DFT results

compound  symmetry  case  method  density of electronic states g(E) within roughly 0.2 eV on either side of the Fermi level [states/eV per atom]
iridium cobalt nickel silicide (IrCoNi₂Si₄)  Pm  +1.2% (001) biaxial strain  PBE  0.356